First-principles data

When the a-Hf₀.₉Si₀.₁O₂/ML WS₂ interface is calculated with DFT-r2SCAN (remark: a learned potential made the glass; this method failed its lab check), the insulator mass density ρ is 8.129 g/cc and the ε_inf (insulator) is 3.819.
We ran DFT-r2SCAN on the a-La₀.₆Ba₀.₄O₁.₃/Ge interface (remark: a learned potential made the glass; this method failed its lab check) and found that its insulator mass density ρ is 5.443 g/cc and its ε_inf (insulator) is 3.773.
We ran DFT-r2SCAN on the a-Tb₀.₈Sr₀.₂O₁.₄/4H-SiC interface (remark: a learned potential made the glass) and found that its insulator mass density ρ is 7.022 g/cc and its ε_inf (insulator) is 3.697.
When the a-P₂Zr₂O₉/GaAs interface is calculated with DFT-r2SCAN (remark: a learned potential made the glass; this method failed its lab check), the insulator mass density ρ is 3.295 g/cc and the ε_inf (insulator) is 2.894.
When the a-Tm₀.₆Ta₀.₄O₁.₉/GaN interface is calculated with DFT-r2SCAN (remark: a learned potential made the glass), the insulator mass density ρ is 8.552 g/cc and the ε_inf (insulator) is 3.931.
We ran DFT-r2SCAN on the a-Hf₂Nd₂O₇/Si interface (remark: a learned potential made the glass; this method failed its lab check) and found that its insulator mass density ρ is 7.869 g/cc and its ε_inf (insulator) is 4.094.
We ran DFT-r2SCAN on the a-P₀.₈Sc₀.₂O₂.₃/InP interface (remark: a learned potential made the glass; this method failed its lab check) and found that its insulator mass density ρ is 2.219 g/cc and its ε_inf (insulator) is 2.248.
When the a-Al₀.₆Hf₀.₄O₁.₀₃N₀.₄₄/GaN interface is calculated with DFT-r2SCAN (remark: a learned potential made the glass), the insulator mass density ρ is 6.053 g/cc and the ε_inf (insulator) is 3.970.